Calculations on a C–vacancy defect pair (CB–VB) in zinc-blende BN (charge 0, spin 1, about Cs symmetry, nucleus: B with 4 N at 1.52 to 1.59 Å, 3.05 Å from the atom with the most spin, mean of 2 alike) with r2SCAN on HSE06 geometries (remark: in a test radical the isotropic part was over 25% off the all-electron value) yield an isotropic ¹¹B hyperfine coupling constant of -8.62 MHz and a b(¹¹B) (A∥ = a + 2b) of 1.34 MHz.
Calculations on B on C's site next to Si on C's site in C [Fd-3m] (charge 0, spin 1/2, about C3v symmetry, nucleus: B with 3 C at 1.54 Å and 1 Si at 1.83 Å, part of the defect and with the most spin) with hybrid DFT (HSE06) (remark: in a test radical the isotropic part was over 25% off the all-electron value) yield an isotropic ¹¹B hyperfine coupling constant of 23.4 MHz and a b(¹¹B) (A∥ = a + 2b) of 28.7 MHz.